1. InGaZnO₄ (amorphous, low density, 4.75 g/cm³), In atom (neighbours O at 2.12, 2.13, 2.16, 2.22 and 2.54 Å; H at 2.03 Å; nearest metal Zn at 3.00 Å; 2.03 Å from the defect) at an O vacancy holding one H (charge +1; as H on metal; the missing O was bonded to 3 In; nearest metals In at 2.0 Å, In at 2.2 Å, In at 2.3 Å, Ga at 3.2 Å and Zn at 3.6 Å): LAK ΔSCF on r²SCAN geometries (remark: not checked against measurements; a learned potential made the glass; without the cell's charged background, about 0.2 eV higher per unit of positive charge) In 3d chemical shift in binding energy, referenced to the average of all In sites in the defect-free film 0.51 eV